DFT results

crystal, space group, system, theory, remark, result
reaction Hf(N(CH3)2)(NH3)(Cp)* → Hf(NH3)(Cp)* + N(CH3)2* on Hf/N-terminated HfN(100), -, -, RPBE//rev-vdW-DF2, this method puts whole depositions too far uphill, reaction energy (each species adsorbed separately) 0.02 eV
O vacancy with added H near the amorphous HfO2/amorphous SiO2 interface (model 2), -, "d_int = 0.3 Å (in a-HfO2, from interface #1)", TASK, one site in one model; a metastable level in HSE06; the same calculation in HSE06 missed its lab check, transition level above valence band of amorphous HfO2 (0/-1) 3.62 eV
aluminum arsenide (AlAs), F-43m, "Mn substituting for Al at the As core of a 90° Shockley partial, Burgers vector 1/6⟨112⟩, line along ⟨110⟩, glide plane (111), core structure: glide set, with the double-period reconstruction, one defect per 16.1 Å of line", r²SCAN, not checked against measurements, "transition level above the bulk valence band (+1/0, in the bulk) 0.06 eV; transition level above the bulk valence band (0/-1, in the bulk) 0.38 eV"
(101) surface of α-cristobalite SiO2 with a single-silanol density of 4.9 nm⁻², -, "O atom (in C4H10GaO3; bonded to C and O) of the adsorbed product of the step O-GaEt2* + O3 → O-GaEt(CH2CH2-OOOH)* (earlier: GaEt3 binds at O-H and loses Et as C2H6), areal coverage of 0.61 per square nanometer", r²SCAN on r²SCAN+rVV10 geometries, "the product may have lower forms; less sure, as electrons probably drifted into a level that the hole pulls down", "Bader charge of O (with the core hole, counting its charge) -0.31 e; adsorbate's gain of Bader electrons with the core hole (which overstates the charge transfer) 0.08"
amorphous HfO2 with 6.7 F per nm², -, "surface F atom (bonded to Hf, and to Mo of the adsorbate; 2.0 Å below the adsorbate-free surface's top heavy atom) beside intact adsorbed MoO2Cl2, coverage 0.84 per nm²", r²SCAN+rVV10, "one small patch, and a learned potential made the glass; the surface is metastable, as it has a lower form; at best metastable, as a reacted form is lower", bond length F-Hf 2.12 Å; bond length F-Mo (to the adsorbate) 2.18 Å
"Mo(110), with half a layer of O in threefold hollows (2×1)", -, "Cl atom (in ClMoO2; bonded to Mo) of the adsorbed product of the step MoO2Cl2 → MoO2Cl* + Cl*, coverage 0.89 per nm²", r²SCAN+rVV10, the product may have lower forms, bond length Cl-Mo 2.28 Å; height above the adsorbate-free surface's top heavy atom 3.0 Å
bare GaN(10-10), -, "ordered monolayer of the thiol C4H10S (R-SH → RS* + H*, R = butyl, H* on a surface anion), 2.43 molecules per nm², 2 per cell", BEEF-vdW on rev-vdW-DF2 geometries, this kind of calculation missed its lab check; such changes were mostly too negative, "change in work function on coating (the step in the vacuum level, with no band bending) -0.77 eV"
ordered Mg0.75Cd0.25Te, P-43m, "O_Te, chemically ordered alloy", DD-RSH-CAM, a charge may not be stable, zero phonon line (hole capture at charge -1) 2.94 eV; relaxation energy (hole capture at charge -1) 0.80 eV; mean phonon energy (hole capture at charge -1) 22 meV; classical barrier to nonradiative capture (hole capture at charge -1) 1.44 eV; emission peak if radiative (hole capture at charge -1) 2.14 eV; emission width at 300 K (hole capture at charge -1) 0.49 eV
germanium (Ge), -, "V_Ge-V_Ge, most stable configuration of each charge state", HSE06, the spin is unsure, transition level above valence band (0/-2) 0.18 eV; pressure coefficient of the transition level's height above the valence band (0/-2) -7 meV/GPa; pressure coefficient of the transition level's depth below the conduction band (0/-2) 58 meV/GPa
diffusion of the O self-interstitial along the (10-14) twin boundary in corundum Al2O3, -, q = 0 e, PBEsol, the same calculation in r2SCAN missed its lab check, segregation energy from the same defect in bulk Al2O3 (negative if bound) -1.84 eV
gallium(III) arsenide (GaAs), -, "Ga_As-Si_As, most stable configuration of each charge state", HSE06, the spin is unsure, "lowest principal value of the elastic dipole (positive if it expands the crystal) (charge +1, Fermi level at the valence band top) 0.8 eV; middle principal value of the elastic dipole (positive if it expands the crystal) (charge +1, Fermi level at the valence band top) 6.0 eV; highest principal value of the elastic dipole (positive if it expands the crystal) (charge +1, Fermi level at the valence band top) 6.1 eV"
Pt at the (10-11)[1-210] symmetric tilt grain boundary in hcp Ru, -, one solute atom per 0.66 nm², RPBE, only its sign in r2SCAN was checked against measurements, Rice-Wang change in the work of separation per solute atom (negative if embrittling) (solute at its most stable site on either fracture surface) -0.77 eV